Computed values

SiHI2 adsorbed on Si-terminated Mo3Si(110) precovered with 3.0 CO per nm² (1.35 nm² cell) was studied in rev-vdW-DF2, where its shortest I–Mo bond length between adsorbate and surface equals 2.96 Å, its shortest Si–Mo bond length between adsorbate and surface equals 2.46 Å, its I–Si bond distance in the adsorbate equals 2.66 Å and its Si–H bond distance in the adsorbate equals 1.51 Å.